Calculated properties

We ran r²SCAN-D4/SMD//B3LYP-D4 on the reaction Br2 + Cd(OH)(SeH)(H2O)2 → CdBr(OH)(H2O)2 + SeHBr in aqueous solution (undissociated molecules at 1 mol/L in pure water, no explicit solvent) (remark: checked against only a few measurements) and found that its G(products) − G(reactants) at 25 °C is -110.9 kJ/mol.
We ran ωB97M-V/C-PCM//B3LYP-D4 on the aqueous reaction HF + SiF3(Ge(SiH3)3) → SiF4 + GeH(SiH3)3 (undissociated molecules at 1 mol/L in pure water, no explicit solvent) (remark: checked against only a few measurements) and found that its G(products) − G(reactants) at 25 °C is -107.3 kJ/mol.
When the aqueous reaction H2O2 + Se(GeH3)(GeH2OH) → H2O + Se(GeH3)(OGeH2OH) (undissociated molecules at 1 mol/L in pure water, no explicit solvent) is calculated with LC-ωPBE-D3(BJ)/SMD//B3LYP-D4 (remark: checked against only a few measurements), the G(products) − G(reactants) at 25 °C is -184.2 kJ/mol.
We ran LC-ωPBE-D3(BJ)/SMD//B3LYP-D4 on the reaction of Si(OH)3(OSiF(OH)2) with H3PO4 in water to give Si(OH)3(OP(O)(OH)2) and SiF(OH)3 (undissociated molecules at 1 mol/L in pure water, no explicit solvent) (remark: checked against only a few measurements) and found that its G(products) − G(reactants) at 25 °C is 9.2 kJ/mol.
When the reaction CH3C(O)OOH + SiF3(SiH2PH2) → CH3COOH + SiF3(OSiH2PH2) in aqueous solution (undissociated molecules at 1 mol/L in pure water, no explicit solvent) is calculated with LC-ωPBE-D3(BJ)/SMD//B3LYP-D4 (remark: checked against only a few measurements), the G(products) − G(reactants) at 25 °C is -530.4 kJ/mol.
We ran r²SCAN-D4/SMD//B3LYP-D4 on the aqueous reaction Br2 + Si2H6 → SiH3Br + SiH3Br (undissociated molecules at 1 mol/L in pure water, no explicit solvent) (remark: checked against only a few measurements) and found that its G(products) − G(reactants) at 25 °C is -269.2 kJ/mol.
When the aqueous reaction HF + H12OSi6 (SMILES O[SiH]1[SiH2][SiH2][SiH2][SiH2][SiH2]1) → SiHF(OH)(SiH2SiH2SiH2SiH2SiH3) (undissociated molecules at 1 mol/L in pure water, no explicit solvent) is calculated with r²SCAN-D4/SMD//B3LYP-D4 (remark: checked against only a few measurements; the continuum hydrates HF too weakly), the G(products) − G(reactants) at 25 °C is -106.6 kJ/mol.
When the reaction HOCl + SiH2(OH)(AsH2) → HCl + SiH2(OH)(OAsH2) in aqueous solution (undissociated molecules at 1 mol/L in pure water, no explicit solvent) is calculated with DLPNO-CCSD(T)/CBS//B3LYP-D4 plus ωB97M-V/SMD solvation (remark: checked against only a few measurements), the G(products) − G(reactants) at 25 °C is -302.1 kJ/mol.